At the RPBE level, Ru_Cu substitution at the (101)[010] STGB in θ-CuAl₂ (solute coverage of 1.08 nm⁻²) (remark: not checked against measurements; a lower structure of the clean boundary exists) shows a segregation energy from the same sort of site in bulk CuAl2 (negative if bound) (most stable site) of -0.25 eV.